Calculated properties

| formula | space group | case | theory | result |
|---|---|---|---|---|
| AlGa2Li3O6 | C2/m, No. 12 | - | DFT-LDA | shortest interatomic contact 1.909 Å |
| (100)-oriented CoGePdSi surface | P21, No. 4 | d_slab = 14.1 Å | DFT (PBE) | N(E) within ~0.2 eV of EF 0.529 states/eV per atom |